ZnMnCr$_{2}$F$_{8}$ (space group C2/m, #12), at T = 300 K by r²SCAN+U → median free path (heat carriers) 9.6 nm, median speed (heat carriers) 2.6 km/s, median lifetime (heat carriers) 3.4 ps
Ca6PtO8 (space group Fm-3m), electrons by HSE06 with spin–orbit coupling → Seebeck coefficient at 600 K (doping 1e+18 per cm³) -642 μV/K, Seebeck coefficient at 600 K (doping 1e+19 per cm³) -444 μV/K, Seebeck coefficient at 600 K (doping 1e+20 per cm³) -251 μV/K, Seebeck coefficient at 600 K (doping 1e+21 per cm³) -89 μV/K
La$_{2}$NI$_{3}$ (space group C2/m, #12) by r²SCAN+rVV10 → isochoric specific heat at 298 K 0.210 J/(g K)
Cd$_{4}$Be$_{3}$Si$_{3}$O$_{12}$Se (space group P-43n, #218) by DFT (r2SCAN) → rms displacement along one axis at 298 K (Cd) 0.093 Å, rms displacement along one axis at 298 K (Be) 0.080 Å, rms displacement along one axis at 298 K (Si) 0.068 Å, rms displacement along one axis at 298 K (O) 0.090 Å, rms displacement along one axis at 298 K (Se) 0.094 Å
lanthanum tantalate (LaTaO$_{4}$) (space group Cmc2$_{1}$, #36) by DFT (r2SCAN) (remark: has imaginary modes) → most imaginary phonon frequency -23 cm-1, highest phonon frequency 901 cm-1, highest longitudinal phonon frequency at gamma 851 cm-1
SrBe$_{3}$O$_{4}$ (space group P-62c, #190) by DFT (r2SCAN) → energy above hull 0.0 meV/atom, cohesive energy 6.06 eV/atom, density 3.65 g/cm³
BiAlCrO$_{6}$ (space group P4$_{2}$nm, #102) by DFT (r2SCAN) → rms displacement along one axis at 0 K (Bi) 0.026 Å, rms displacement along one axis at 0 K (Al) 0.044 Å, rms displacement along one axis at 0 K (Cr) 0.035 Å, rms displacement along one axis at 0 K (O) 0.053 Å
BaSrHfZrO6 (space group P21) by DFT (r2SCAN) → rms displacement at 298 K (Ba, a) 0.077 Å, rms displacement at 298 K (Ba, b) 0.081 Å, rms displacement at 298 K (Ba, c) 0.080 Å, rms displacement at 298 K (Sr, a) 0.090 Å, rms displacement at 298 K (Sr, b) 0.114 Å, rms displacement at 298 K (Sr, c) 0.097 Å
AuAlS$_{2}$ (space group P6$_{3}$/mmc, #194), at T = 300 K by DFT (r2SCAN) → cubic forces at classical thermal displacements percent of harmonic 17, four phonon percent of heat carrying phonons scattering 10, tunnelling percent of conductivity 1
rhombohedral La2NiMnO6 (space group R-3) by r²SCAN+U → vibrational free energy (50 K) 60 meV/atom, vibrational free energy (100 K) 58 meV/atom, vibrational free energy (200 K) 48 meV/atom, vibrational free energy (298 K) 30 meV/atom, vibrational free energy (600 K) -62 meV/atom, vibrational free energy (1000 K) -241 meV/atom
NbRh3Ga2 (space group P4/mmm) by DFT (r2SCAN) → resistivity at 300 K 11 μΩ cm
YSi$_{3}$N$_{5}$ (space group P2$_{1}$2$_{1}$2$_{1}$, #19) by DFT (r2SCAN) → elastic constant (C44) 99.1 GPa, elastic constant (C55) 98.8 GPa, elastic constant (C66) 113 GPa
MnSc$_{2}$Se$_{2}$S$_{2}$ (space group Cm, #8) by DFT (r2SCAN) → mean on site force constant (Mn) 63 N/m, mean on site force constant (Sc) 130 N/m, mean on site force constant (Se) 111 N/m, mean on site force constant (S) 108 N/m
Y$_{3}$AlO$_{6}$ (space group Cmc2$_{1}$, #36) by DFT (r2SCAN) (remark: signs depend on the cell's orientation) → electrons' part of the Pockels coefficient (r23) -0.12 pm/V, electrons' part of the Pockels coefficient (r33) 0.33 pm/V, electrons' part of the Pockels coefficient (r51) -0.21 pm/V, electrons' part of the Pockels coefficient (r13) -0.21 pm/V, electrons' part of the Pockels coefficient (r42) -0.12 pm/V
scheelite-type AgTcO4 (space group I41/a), electrons by HSE06 with spin–orbit coupling → Seebeck coefficient at 900 K (doping 1e+18 per cm³) -716 μV/K, Seebeck coefficient at 900 K (doping 1e+19 per cm³) -518 μV/K, Seebeck coefficient at 900 K (doping 1e+20 per cm³) -321 μV/K, Seebeck coefficient at 900 K (doping 1e+21 per cm³) -133 μV/K
TlAlSe2 (space group I4/mcm), electrons by HSE06 with spin–orbit coupling → Seebeck coefficient at 900 K (doping 1e+18 per cm³) -420 μV/K, Seebeck coefficient at 900 K (doping 1e+19 per cm³) -306 μV/K, Seebeck coefficient at 900 K (doping 1e+20 per cm³) -141 μV/K
ZnAl$_{10}$O$_{16}$ (space group R3m, #160) by DFT (r2SCAN) (remark: signs depend on the cell's orientation) → piezoelectric stress coefficient (e15) 0.11 C/m², piezoelectric stress coefficient (e22) 0.15 C/m², piezoelectric stress coefficient (e31) 0.02 C/m², piezoelectric stress coefficient (e33) -0.07 C/m²
indium metaphosphate (InP$_{3}$O$_{9}$) (space group Cc, #9) by DFT (r2SCAN) → energy of formation -2.3 eV per atom
LaPt$_{2}$B (space group P6$_{2}$22, #180) by DFT (r2SCAN) → mean linear thermal expansion at 300 K 9.4 ppm/K, mean linear thermal expansion from 300 to 1000 K 9.9 ppm/K, fully quasi harmonic thermal expansion at 300 K 10.3 ppm/K, electrons part of thermal expansion -0.1 ppm/K, mean Gruneisen parameter at 300 K 1.77, thermal pressure at 300 K 3.7 MPa/K
La$_{3}$AuGeSe$_{7}$ (space group P6$_{3}$, #173), at T = 300 K by r²SCAN+rVV10 → lattice thermal conductivity (a) 1.3 W/(m K), lattice thermal conductivity (b) 1.3 W/(m K), lattice thermal conductivity (c) 1.9 W/(m K)
UO$_{2}$Br (space group Cmcm, #63) by r²SCAN+rVV10 → highest phonon frequency 780 cm-1, highest longitudinal phonon frequency at gamma 776 cm-1
Sr$_{2}$PtRuO$_{6}$ (space group C2/m, #12) by DFT (r2SCAN) (remark: without LO-TO splitting) → top optical phonon 723 cm⁻¹
ordered BaTe$_{0.2}$S$_{0.8}$ (space group C2/m, #12) by r²SCAN+rVV10 → energy of formation -2.4 eV per atom
cristobalite-type boron arsenate (space group I-4, #82) by DFT (r2SCAN) → energy above hull 0.0 meV/atom, cohesive energy 5.23 eV/atom, density 3.63 g/cm³ [observed: density 3.64 g/cm³]
BiInAl$_{2}$S$_{6}$ (space group C2/c, #15), electrons in the conduction band by r²SCAN with spin–orbit coupling → highest power factor over relaxation time (300 K) 7.8 ×10¹⁰ W/(m K² s), highest power factor over relaxation time (600 K) 16 ×10¹⁰ W/(m K² s), highest power factor over relaxation time (900 K) 18 ×10¹⁰ W/(m K² s)
Ni$_{2}$Si(P$_{2}$O$_{7}$)$_{2}$ (space group C2/c, #15) by r²SCAN+U → isochoric specific heat at 298 K 0.660 J/(g K)
FeOF (space group P42/m), at 300 K by r²SCAN+U → lattice thermal conductivity (a) 6.4 W/(m K), lattice thermal conductivity (b) 6.4 W/(m K), lattice thermal conductivity (c) 11 W/(m K)
LaCuO2 (space group P63/mmc) by hybrid DFT (HSE06) → electronic permittivity 4.01, refractive index 2.00, birefringence 0.125, reflectance below the gap 0.111, electronic polarisability 8.65 Å³ per formula unit
Al$_{4}$SiC$_{4}$ (space group P6$_{3}$mc, #186) by DFT (r2SCAN) (remark: signs depend on the cell's orientation) → piezoelectric stress coefficient (e15) 0.02 C/m², piezoelectric stress coefficient (e31) -0.07 C/m², piezoelectric stress coefficient (e33) -0.34 C/m²
calcium pyrovanadate (Ca$_{2}$V$_{2}$O$_{7}$) (space group P-1, #2), holes in the valence band by r²SCAN with spin–orbit coupling (remark: The holes are so heavy that they may hop rather than move in bands, which the calculation assumes) → Seebeck coefficient at 300 K (doping 1e+18 per cm³) 705 μV/K, Seebeck coefficient at 300 K (doping 1e+19 per cm³) 507 μV/K, Seebeck coefficient at 300 K (doping 1e+20 per cm³) 311 μV/K, Seebeck coefficient at 300 K (doping 1e+21 per cm³) 129 μV/K
thallium manganese chloride (TlMnCl$_{3}$) (space group Pnma, #62) by r²SCAN+U+rVV10 → mean phonon frequency (Tl) 43 cm-1, mean phonon frequency (Mn) 148 cm-1, mean phonon frequency (Cl) 157 cm-1
Ho$_{2}$Cu(SO$_{4}$)$_{2}$(TeO$_{3}$)$_{2}$ (space group P-1, #2) by r²SCAN and HSE06 → strongest infrared line 1188 cm-1, strongest infrared line's intensity 2360 km/mol, total infrared intensity 14498 km/mol, highest polar longitudinal frequency 1252 cm-1